DFT results

bare Ru(0001) slab, Hf atom (bonded to O and 7 C, and to 3 Ru of the surface) of intact adsorbed Hf(MeCp)2Me(OMe), coverage 0.63 per nm² | PBEsol ΔSCF on r²SCAN+rVV10 geometries (remark: its lab check passed, but had no case like this; partly dissociated, with a bond stretched by over 18%; its calibration, in a metal, may not carry over; at best metastable, as a reacted form is lower; less sure for a transition metal in a compound) | Hf 4f7/2 binding energy (referenced to the Fermi level, calibrated to one measured line): 15.30 eV